ZnIn2SiO6 in R-3 / PBEsol / arithmetic mean of the Voigt and Reuss shear moduli: 73.12 GPa / Young's modulus (Voigt–Reuss–Hill average): 190.9 GPa / single-crystal elastic constant C11: 317.6 GPa / single-crystal elastic constant C12: 155.3 GPa / single-crystal elastic constant C13: 74.03 GPa